First-principles data

An O atom (bonded to 1 In and 2 Ga; 3.87 Å from the defect) at interstitial H (charge -1; as H on metal; nearest metals Ga at 1.7 Å, Ga at 2.0 Å, Zn at 2.9 Å, Ga at 2.9 Å and Ga at 3.4 Å) in amorphous InGaZnO4 with a low mass density of 5.53 g cm⁻³ was studied in r2SCAN meta-GGA (remark: not checked against measurements; a learned potential made the glass; usually not the lowest form at this charge; includes a lasting rearrangement of the glass; without the cell's charged background, about 0.2 eV higher per unit of positive charge; with the core hole its sign may differ), where its initial-state O 1s binding-energy shift (relative to its element's mean in the defect-free film) equals -0.35 eV and its initial-state O 1s binding-energy shift (relative to the same atom without the defect) equals -0.33 eV.